Computed values

When the reaction [C6H6N]* + GaCl3 → Cl* + [C6H6N]GaCl2 at a full inhibitor layer of aniline (bound by aniline → C6H6N* + ½ H2; 4.5 per nm²) on TiN (100), bare (1.78 nm² surface unit cell) is calculated with r2SCAN+rVV10 (remark: an unconfirmed saddle), the reacting Ga-N distance at the transition state is 2.89 Å, the reacting Cl-Ti distance at the transition state is 2.63 Å and the reacting Ga-Cl distance at the transition state is 2.33 Å.